DFT results

* NaLiZnTe$_2$ (P3m1), (11$\bar{2}$0)-oriented surface, 11.0 Å film: r2SCAN+SOC calculated minimum direct band gap 1.945 eV
* CsKCd$_2$P$_2$ (P$\bar{3}$m1), (11$\bar{2}$0)-oriented surface, 8.8 Å film: HSE06 calculated minimum direct band gap 1.649 eV
* ZrSn3Se8 (P2/m): r2SCAN+D3(BJ)-ATM calculated minimum direct band gap 0.523 eV
* Ba$_5$SnS$_6$ (C2/m): HSE06 calculated minimum direct band gap 2.818 eV
* Ba$_2$Ag$_2$S$_2$Se (C2/m): HSE06 calculated minimum direct band gap 2.036 eV
* BaTaRhO$_6$ (P312), (11$\bar{2}$0)-oriented surface, 5.3 Å film: HSE06 calculated minimum direct band gap 2.171 eV, maximum site-projected spin moment 0.000 μ_B
* BeHgZnS$_3$ (Imm2), (100)-oriented surface, 5.6 Å film: r²SCAN calculated minimum direct band gap 1.754 eV
* GaAlS$_3$ (Cmc2$_1$), ultrathin sheet, 1 layer: HSE06+D3 calculated minimum direct band gap 4.081 eV, hole eff. mass (directional harmonic avg.) 0.547 m₀
* GaAl4As3Sb2 (I-4m2): HISS calculated minimum direct band gap 1.882 eV
* InGaSSe (Pmn2$_1$), (100)-oriented surface, 3.9 Å film: HISS calculated minimum direct band gap 2.132 eV
* SbVO$_4$ (P2$_1$/c), (001)-oriented surface, 5.2 Å film: HSE06 (remark: not the ground state) calculated minimum direct band gap 2.602 eV, maximum site-projected spin moment 0.000 μ_B
* HfSSe (C2/c): rev-vdW-DF2 calculated minimum direct band gap 0.771 eV